formula, symmetry, theory, enthalpy of formation [eV per atom]
SnLi7Ge, Cmmm, DFT (PBE), -0.35